HSE06 run on tantalum niobium copper silicide TaNbCu2Si4 (P4mm) finished: volume = 13.9 A^3/atom
HSE03 run on AgAuBr2Cl2 (P-1), (001)-plane biaxial strain: -4.5% finished: calculated minimum direct band gap = 1.149 eV
HSE06 run on D022 MoNi3 (I4/mmm) finished: Debye characteristic temperature from elastic data = 474.9 K
BLYP run on sodium mercury gallium sulfide NaHg2GaS4 (I-42m), in the AgHg2GaS4 lattice (remark: without LO-TO splitting) finished: highest phonon wavenumber at q = 0 (without LO–TO splitting) = 312 cm-1